methylated amorphous SiO$_2$ with 2.8 × 10¹⁴ Si-CH$_3$/cm² and 1.4 × 10¹⁴ OH/cm² (SiOCH model), reaction O-H* + Mo(cht)(CO)3 → O-Mo(CO)3(cht·H)* (Mo(cht)(CO)3 = tricarbonyl(cycloheptatriene)molybdenum), cell footprint 1.45 nm²; HSE06-D3(BJ)//r2SCAN+rVV10 (remark: not checked against measurements; a structure isn't fully relaxed; one patch of a glass that a learned potential made; the slab may have a lower form); E(adsorbed products) − E(separated reactants): -0.64 eV
amorphous mixed oxide of indium, gallium and zinc in the atomic proportions 1:1:2, random atom, no defects introduced; LAK ΔSCF on r2SCAN geometries (remark: not checked against measurements; a learned potential made the glass); Zn 2p BE shift vs. the defect-free film's Zn mean (average of 12 sites): -0.09 eV; minimum ΔE$_B$(Zn 2p) over 12 sites, referenced to the mean for Zn in the defect-free film: -0.54 eV; Zn 2p BE shift vs. the defect-free film's Zn mean (highest of 12 sites): 0.44 eV; Zn 2p ΔBE spread (1σ over 12 sites): 0.28 eV; Zn 2p core-level shift (CLS) averaged over the 8 sites with 4 O as bonded neighbours and referenced to the mean Zn binding energy in the defect-free film: -0.20 eV; Zn 2p core-level shift (CLS) averaged over the 4 sites with 5 O as bonded neighbours and referenced to the mean Zn binding energy in the defect-free film: 0.12 eV
4H-SiC (P63mc), B on C's site next to interstitial F, 4H polytype, charge 0, on the C site with 4 Si at 1.89 Å, atom: Si with 1 F at 1.63 Å and 3 C at 1.83 to 1.85 Å, 1.6 Å from the defect; PBEsol ΔSCF on r2SCAN geometries (remark: such values missed their lab check; the frozen core may make Si's shifts 10 to 20% too large); Si 2p XPS chemical shift vs. the equivalent site in the defect-free crystal: 0.94 eV; Si 2p core-level shift with respect to the site-averaged pristine bulk value: 0.92 eV
formation of [Fe(C$_2$H$_7$NO)(H$_2$O)$_5$]³⁺ from [Fe(H$_2$O)$_6$]³⁺ and C$_2$H$_7$NO in water with loss of H$_2$O, ligand, in any protonation state: ethanolamine; r2SCAN-D4/SMD//B3LYP-D4 with no outer waters (remark: the same calculation in ωB97M-V/SMD missed its lab check; the method's mean absolute error on like measurements is 8.8 log units); log K for binding at 25 °C: 16.3
bare Ru(0001), dichlorobis(cyclopentadienyl)hafnium adsorbed on a full inhibitor layer of butanethiol (bound by BuSH → C4H9S* + ½ H2; 5.7 per nm²), less one molecule per cell,, 1.57 nm² cell, gas at 10 Pa; transition-state theory on optB88-vdW//r2SCAN+rVV10 (remark: not checked against measurements; with estimated vibrations); base-10 logarithm of the equilibrium fractional coverage of the intact adsorbate at 250 °C, without reactions: -6.8
elementary step SiHCH$_3$* → CH$_3$* + SiH* on NiSi(111) with mixed Ni/Si termination; harmonic transition-state theory on RPBE//rev-vdW-DF2; log10(k$_1$/s⁻¹), forward step, T = 200 °C: 0.3; log10(k$_1$/s⁻¹), forward step, T = 300 °C: 2.4; log10(k$_1$/s⁻¹), forward step, T = 400 °C: 3.9; 300 °C reverse rate constant per site at unit coverages, log10(k/s⁻¹): -4.9
the gas-phase ion-pair formation e⁻ + SF2Cl → SF2⁺ + Cl⁻ + e⁻; ωB97M-V//ωB97X-D3(BJ) (remark: not checked against measurements); 0 K thermochemical limit for the reaction: 7.46 eV
HF-modified Si(100) (0.8 HF nm⁻² added to the bare p(2×2) buckled-dimer surface), recoil ejection of F from the surface, F recoil perpendicular to and away from the surface, outermost site, 1 F–Si surface bond, cell area 1.18 nm², 0 K; r2SCAN; length of the F-Si bond anchoring it to the surface prior to recoil: 1.62 Å; q$_{Bader}$ of the kicked F (before the kick): -0.86 e
cubic TaC (Fm-3m), vacancy-mediated platinum diffusion, on the C sublattice, in a pair with one C vacancy; PBEsol on r2SCAN geometries (remark: the same calculation in r2SCAN missed its lab check); diffusion activation energy at constant vacancy concentration: 3.23 eV
H-covered Si(001)-2×1, with one P atom just under the site, reaction SiCl2(g) + H* → SiHCl2* (insertion in a surface bond) at a surface Si atom, cell cross-section 2.36 nm² parallel to the surface; r2SCAN+rVV10 (remark: its electronic state is in doubt; other bonds change too); ΔZPE of the activation barrier, relative to the path's initial state: -0.04 eV; ZPE correction to the transition state energy, referenced to the separated reactants: -0.01 eV
N_O in amorphous In-Ga-Zn-O (In:Ga:Zn = 2:1:2); HSE06 (remark: a learned potential made the glass; not checked against measurements, and a related check on crystals missed); standard deviation of the (+1/-1) charge transition level over sites: 0.25 eV; standard deviation across defect sites of the +1/-1 thermodynamic transition level measured from the valence band edge: 0.28 eV
the gas-phase reaction Sn(dmp)2 → Sn(dmp) + dmp, dmp: 3-dimethylaminopropyl; a collision-limit estimate on r2SCAN-D4//PBE0-D3(BJ) (remark: not checked against measurements); upper-limit estimate of log10(k$_∞$ / s⁻¹) at T = 200 °C: -4.9; upper-limit estimate of log10(k$_∞$ / s⁻¹) at T = 300 °C: -0.3; upper-limit estimate of log10(k$_∞$ / s⁻¹) at T = 400 °C: 3.0
AbA BaB AbA BaB polytype of 4-layer MoS$_2$, registry given bottom first, anions in caps; rev-vdW-DF2 with spin-orbit coupling (remark: not checked against measurements); vacuum-aligned VBM at Γ (upper-side vacuum): -5.570 eV; fraction of the VBM probability density in layer 1 from the bottom: 10 %; fraction of the VBM probability density in layer 2 from the bottom: 40 %; fraction of the VBM probability density in layer 3 from the bottom: 40 %; fraction of the VBM probability density in layer 4 from the bottom: 10 %; CBM at 0.53 of Γ→K vs. vacuum (top surface): -4.594 eV
*SiH$_2$I$_2$ → *SiHI$_2$ + *H on NiSi$_2$(111) (Si-terminated); rev-vdW-DF2 (remark: this method missed its lab check); reaction barrier measured from the adsorbed reactant: 0.67 eV; apparent activation energy relative to the gas-phase reactant: 0.13 eV
Si-doped polar orthorhombic ZrO$_2$ (Pca2₁) with Si on 6.25% of cation sites, biaxially strained (+1%) (111) film, one Zr$_{30}$Si$_2$O$_{64}$ special quasi-random supercell, monodomain state, direction 1 the long axis and direction 3 the polar axis, with P measured from fluorite; PBEsol (remark: not checked against measurements); elastic stiffness constant C$_{44}$: 70 GPa; elastic stiffness constant C$_{55}$: 7 GPa; elastic stiffness constant C$_{66}$: 75 GPa
monoclinic HfO2 (P21/c), Bi on Hf's site, net spin 0 μB at charge +1 and 1 μB at charge 0; r2SCAN (remark: one charge is never the lowest (negative U); the host also self-traps holes; such barriers missed their lab check, and real ones can be far lower); classical barrier for hole capture at charge state 0 (configuration-coordinate diagram): 0.08 eV; nonradiative hole capture barrier in the Marcus approximation, charge state 0 before capture: 0.05 eV